{"formula": "K2PdH4", "sg": "I4/mmm", "case": "(213) surface", "xc": "r2SCAN+rVV10", "surface energy [J/m2]": 0.28}
{"formula": "cubic YPd3S4", "sg": "Pm-3n", "case": "(211)-oriented surface, terminated at a different atomic plane", "xc": "r2SCAN+rVV10", "surface energy [J/m2]": 1.11}
{"formula": "tetragonal Sc2Ru", "sg": "I4/mcm", "case": "(211)-oriented surface", "xc": "GGA-PBE", "surface energy [J/m2]": 1.36}
{"formula": "Pt7Rh2Te8", "sg": "R-3m", "case": "(0001) surface", "xc": "r2SCAN+rVV10", "surface energy [J/m2]": 0.66}